Calculated properties

single Ag adatom on clean TaC(100) by r2SCAN+rVV10 -> closest C separation at the energetically most favourable adsorption site 2.83 Å, height h at the preferred adsorption site, above the top atom of the clean surface 2.28 Å, net atomic charge from Bader analysis at the most stable site -0.22 e, absolute Hirshfeld spin moment of the adatom at its most stable site 0.00 Bohr magnetons
product complex of the gas-phase protolysis Cu(P(CH3)3)Cp + HCOOH → Cu(P(CH3)3)(HCOO) + CpH, spin-zero state by r2SCAN-D4//ωB97X-D3(BJ) (remark: not checked against measurements) -> enthalpy at 298 K with respect to the infinitely separated reactants -57.8 kJ mol⁻¹
polar o-phase (Pca21) ZrO2 (101) film with 12 layers of metal ions and vacuum on both sides, polar along c, both faces bare and identified by their as-cleaved polarity by PBEsol on r2SCAN+rVV10 geometries (remark: not checked against measurements; the film left that phase as it relaxed, and what it became depends on the search) -> surface excess energy per unit area relative to the parent crystal, averaged over both sides 1.546 J/m², energy measured from that of the bulk P21/c monoclinic structure 350.5 meV per cation, electron potential energy in vacuum outside the positive polar surface minus that outside the negative one -0.01 eV
RuF5 adsorbed on the CH3-precovered Al-terminated RuAl(100) surface (5.6 CH3/nm²), supercell area of 1.07 nm² by rev-vdW-DF2 (remark: this method missed its lab check on clean surfaces; the layer rearranges into a higher form than its reference, and a lower one may exist) -> energy of adsorption (negative = exothermic) -7.36 eV